First-principles data

At the DFT (r2SCAN) level, neutral interstitial C in Ti6CN5 [P-1, No. 2] (24-atom cell) shows a density of states within about 0.4 eV of the Fermi level of 0.382 states/eV per atom.

At the DFT-PBEsol level, LuNi2B2C [I4/mmm, No. 139] shows a density of states within about 0.2 eV of the Fermi level of 0.508 states/eV per atom.

According to AM05, Y2BiSb [P4/mmm, No. 123] has a theoretical band gap of 0.00 eV.

At the PET-MAD-S 1.6+D3(BJ) (machine-learned potential) level, W2Se3Te [C2/m, No. 12] shows a volume of 21.9 Å³ per atom.

At the DFT-PBEsol level, the (11-20) surface of Co2Al [P-3m1, No. 164] (4.0 Å film) shows a net moment of 0.80 μB per atom.

According to HSEsol, a film, in (010) orientation, of FeNiB2 (about 9 Å thick (on the ordered crystal's own axes), with Co for the outermost Fe) has a theoretical band gap of 0.00 eV.

At the PET-OMat-S (machine-learned potential) level, Co substituting for Ni (site 3 of 3) in Ni5Te8 [P-3m1] (1 in 10) shows a substitution energy of -0.01 eV.

According to optB86b-vdW, TaMoN2 [P-3m1, No. 164] has a density of states within about 0.2 eV of the Fermi level of 0.389 states/eV per atom.

According to DFT-PBE, the (110) surface of rock-salt LuSe [Fm-3m, No. 225] (15.9 Å film) has a theoretical band gap of 0.00 eV.

According to DFT-PBEsol, the (110) surface of MoGeSi [I4mm] (11.5 Å film) has a work function of 4.27 eV.

According to DFT-PBEsol, Ga2NP [R3m, No. 160] has a lattice constant a of 3.509 Å and a lattice constant c of 17.48 Å.

According to DFT (r2SCAN), the (100) surface of Nb2Mo3 [C2/m, No. 12] (19.4 Å film) has a density of states within about 0.2 eV of the Fermi level of 0.607 states/eV per atom.